Calculated properties

r²SCAN+rVV10 predicts that a neutral S atom on Si's site in clean Si(001)-(2×1) whose top two atomic layers are Ge (2.36 nm² supercell) has a mean S–host bond distance at a third-layer site between the dimer rows of 2.51 angstrom, a ⟨d(S–host)⟩, layer 3, under a dimer row of 2.43 angstrom, a mean S–host bond distance at a fourth-layer site between the dimer rows of 2.37 angstrom and an average S bond length to host neighbours, layer 9 of 2.46 angstrom.

r²SCAN+rVV10 gives a neutral S atom on Si's site in hydrogen-terminated Si(001)-2×1 surface with an in-plane strain of −3.0% (cell area 2.22 nm²) (remark: a carrier lies partly on the slab's underside; a state is metallic, and so sensitive to the k-mesh) a mean length of the S atom's bonds to the host (in the top atomic layer, without that site's H) of 2.30 Å.